[HSE06] L12 Pd3Fe, Ni_Fe, 1 of 8 replaced (remark: doubtful: it includes the strain energy of another functional's geometry): substitution energy E_sub = 1.20 eV
[SevenNet-0 (machine-learned potential)] CoPdNi6 (Cmmm), Au substituting for Ni (site 3 of 3), 1 in 24: substitution energy E_sub = 0.53 eV
[PET-OMat-S (machine-learned potential)] ScSbO4 (I4_1md, tetragonal), Ge_Sb, 1 of 4 replaced: substitution energy E_sub = 1.52 eV
[PBEsol] ZnRh4Sc3 (R-3m, rhombohedral), Hf_Sc (14-fold site), 1 of 12 replaced: substitution energy E_sub = -0.12 eV
[r2SCAN+rVV10] AgVO3 (C2/c), Ta substituting for V, 1 in 8 (remark: doubtful: it includes the strain energy of another functional's geometry): substitution energy E_sub = -1.00 eV
[PBEsol] Ni4Co2FeMn (P4mm, tetragonal), Au_Ni (next to 4 Co, 4 Fe and 4 Ni), 1 of 16 replaced: substitution energy E_sub = 0.74 eV
[LDA] wurtzite AlN, Ir_Al, 1 of 24 replaced (remark: doubtful: it includes the strain energy of another functional's geometry): substitution energy E_sub = 7.83 eV
[HSE06] Rh3ScC (Pm-3m, cubic), Ti_Sc, 1 of 8 replaced (remark: doubtful: it includes the strain energy of another functional's geometry): substitution energy E_sub = 1.67 eV
[PET-OMAD-S (machine-learned potential)] Ga4Al3AsSb6 (Cm), Zn substituting for Ga (site 3 of 4), 1 in 12: substitution energy E_sub = 0.47 eV
[PBEsol] W4Mo (I4/m), V substituting for Mo, 1 in 5: substitution energy E_sub = -0.45 eV
[r2SCAN] Rh4VMg3 (R-3m, rhombohedral), Fe_Rh (next to 7 Mg, 6 Rh and 1 V), 1 of 16 replaced: substitution energy E_sub = 2.43 eV
[MS-B86bl] Ag2GeTe3 (Cc, monoclinic), Ga_Ge, 1 of 6 replaced (remark: doubtful: it includes the strain energy of another functional's geometry): substitution energy E_sub = -0.66 eV
[r2SCAN] NiO (R-3m, rhombohedral), Sc_Ni, 1 of 14 replaced: substitution energy E_sub = -4.34 eV
[r2SCAN] AlB2-type MgB2 (P6/mmm, hexagonal), Zn_Mg, 1 of 24 replaced: substitution energy E_sub = 1.34 eV
[r2SCAN+D4] Hg3Cd3S4Te2 (P3m1, trigonal), As_Te (site 1 of 2), 1 of 6 replaced: substitution energy E_sub = 0.72 eV
[r2SCAN] face-centered cubic Ir, Mo_Ir, 1 of 27 replaced: substitution energy E_sub = -1.59 eV
[HSE06+D3(BJ)] As5Te7I (P1), Se substituting for As (site 1 of 5), 1 in 10: substitution energy E_sub = 0.68 eV
[r2SCAN] NbTiLaO6 (C2, monoclinic), N_O (site 2 of 6), 1 of 24 replaced: substitution energy E_sub = 5.62 eV
[LDA] Cu3Au-type Cu3Pt, Fe_Cu, 1 of 24 replaced (remark: doubtful: it includes the strain energy of another functional's geometry): substitution energy E_sub = 0.39 eV
[PBEsol] fct PtCo, Rh_Pt, 1 of 16 replaced: substitution energy E_sub = 0.29 eV
[PET-OMat-S (machine-learned potential)] ordered CdS0.6Te0.4 (Cm, monoclinic), Br_Te, 1 of 6 replaced: substitution energy E_sub = -0.38 eV
[HSE06] cubic InN, Li_In, 1 of 27 replaced: substitution energy E_sub = 3.42 eV
[optB86b-vdW] NbAu3Te4 (P-43m, cubic), Pb_Au, 1 of 12 replaced (remark: doubtful: it includes the strain energy of another functional's geometry): substitution energy E_sub = 1.60 eV
[GAM] TiAg4Te4 (I-42m, tetragonal), Hf_Ti, 1 of 4 replaced: substitution energy E_sub = -0.38 eV